C hopping between interstitial positions in tetragonal Ta4N3 (space group #139) (path involves N kick-out, forming C_N) was studied in RPBE on rescaled r2SCAN geometries (remark: not checked against measurements; a lower path may have been missed), where its Em in the (001) plane (w/o ZPE) equals 4.08 eV and its Em in the (001) plane (incl. r2SCAN ZPE) equals 4.06 eV.